Computed values

| Compound | Space group | System | Theory | Remark | Result |
|---|---|---|---|---|---|
| PtPdGa2 | P4/mmm | - | DFT-PBE | - | D(E) averaged from about 0.2 eV below to about 0.2 eV above E_F 0.345 states/eV per atom; average electron speed at the Fermi level 8.389 10⁵ m/s |
| SbNbSe₄ | P6̄m2, No. 187 | - | DFT (LDA) | - | D(E) averaged from about 0.2 eV below to about 0.2 eV above E_F 0.715 states/eV per atom |
| Nb₂NPO | P2/m, No. 10 | - | DFT-PBE | - | D(E) averaged from about 0.2 eV below to about 0.2 eV above E_F 0.531 states/eV per atom |
| ReSn₂S₆ | P3̄m1, No. 164 | - | DFT-PBE | - | D(E) averaged from about 0.2 eV below to about 0.2 eV above E_F 0.287 states/eV per atom; spin polarization around the Fermi energy 38.61 %; largest local magnetic moment (spin contribution) 1.007 μB |
| CoPt₂NiSi₂ | R3m, No. 160 | - | rSCAN | - | D(E) averaged from about 0.2 eV below to about 0.2 eV above E_F 0.310 states/eV per atom |
| Ni₃Au₃Sn₂ | Pm, No. 6 | - | LAK | - | D(E) averaged from about 0.2 eV below to about 0.2 eV above E_F 0.499 states/eV per atom |
| B2 W₀.₅Mo₀.₅ | - | -1.5% strain applied along the [111] axis | DFT-PBEsol | - | D(E) averaged from about 0.2 eV below to about 0.2 eV above E_F 0.534 states/eV per atom; strain energy 3.886 meV/atom; applied uniaxial stress (σ > 0 for tension) -5.491 GPa |
| AuCuSb | Pmm2 | -1.5% biaxial strain in the (001) plane | DFT-r2SCAN | - | D(E) averaged from about 0.2 eV below to about 0.2 eV above E_F 0.358 states/eV per atom |
| PtReSe₄ | P3m1, No. 156 | P = 4.5 GPa | r2SCAN+rVV10 | - | D(E) averaged from about 0.2 eV below to about 0.2 eV above E_F 0.532 states/eV per atom; spin polarization around the Fermi energy 60.68 %; largest local magnetic moment (spin contribution) 1.022 μB |
| kappa-Co3AlC | Pm-3m | +4.5% shear strain between [110] and [001] | DFT-PBEsol | doubtful | D(E) averaged from about 0.2 eV below to about 0.2 eV above E_F 0.503 states/eV per atom |
| TaW | Pm-3m | - | DFT-PBEsol | - | D(E) averaged from about 0.2 eV below to about 0.2 eV above E_F 0.686 states/eV per atom; average electron speed at the Fermi level 7.104 10⁵ m/s; ΔE relative to Cmmm -33.23 meV/atom |
| PdNi₃ | Fm3̄m, No. 225 | P = 12 GPa | DFT-PBE | - | D(E) averaged from about 0.2 eV below to about 0.2 eV above E_F 1.474 states/eV per atom; average electron speed at the Fermi level 2.568 10⁵ m/s; spin polarization around the Fermi energy -54.72 %; largest local magnetic moment (spin contribution) 0.609 μB |